Calculated properties

According to WC, Mn2FeGe [F-43m] (remark: doubtful: it includes the strain energy of another functional's geometry) has a ΔEf of -0.13 eV/atom.
According to AM05, the (001) surface of LaTiO3 [C2/m] (11.7 Å film) has a CBM depth below vacuum of 1.35 eV.
According to r²SCAN, Fe8Co [I4/mmm] has a ΔEf of -0.06 eV/atom.
At the r²SCAN level, NiPd5Si3 [Amm2] shows an average bond length from Ni to its 4 closest atoms of 2.575 Å.
According to HSE, a (110)-oriented surface of BaCuMnSe3 [Cmcm] (3.8 Å thin film) (remark: doubtful: it includes the strain energy of another functional's geometry) has a γ_surf of 0.30 J/m2.
According to PET-OMat-S (machine-learned potential), Hf4ZrC2N3 [I4mm] has a K0 of 233 GPa.
At the r2SCAN+D3(BJ) level, ordered InSe0.5S0.5 [Imm2] shows a lattice parameter a of 3.948 Å, a length of lattice vector b of 33.40 Å, a c-axis lattice parameter of 6.824 Å, a volumetric mass density of 5.029 g/cc, an avg. NN distance rNN of 2.554 Å and an average interlayer distance d of 8.350 Å.
According to r²SCAN, Ti3MoFe2 [P4/mmm] has a density of states within about 0.4 eV of the Fermi energy of 0.625 states/eV per atom.
At the HSEsol level, a (11-20)-oriented surface of CoCu2 [P-6m2] (6.2 Å thin film) shows a workfunction of 4.37 eV.
According to v2-sregTM, a neutral Y vacancy (site 2 of 2) in LaY4Al5 [P4/mmm] (40-atom cell) has a density of states within about 0.4 eV of the Fermi energy of 0.555 states/eV per atom.
In experiments on undoped AlP (zincblende, F-43m), the band gap is 2.41 eV (300 K, indirect). According to HSE06+SOC, tungsten at the aluminum position (W_{Al}) in zinc blende AlP [F-43m] (1-in-27 replacement) (remark: doubtful) has a computed maximum gap around the Fermi energy of 0.930 eV, a computed HOMO-LUMO gap of 0.930 eV, a net μ_spin per cell of 1.035 Bohr magnetons and a largest local spin magnetic moment μ_spin of 0.698 Bohr magnetons.
At the HSE level, Ga7N3Sb2As2 [P1] shows a computed E_gap of 0.77 eV.